Crystal & Case & Theory & Remark & Rice-Wang change in the work of separation per solute atom (negative if embrittling) (solute at its most stable site on either fracture surface) [eV] \\
\hline
Zr at the Σ11 (332)[1-10] symmetric tilt grain boundary in bcc Mo & one solute atom per 0.93 nm² & RPBE & only its sign in r2SCAN was checked against measurements & -0.35 \\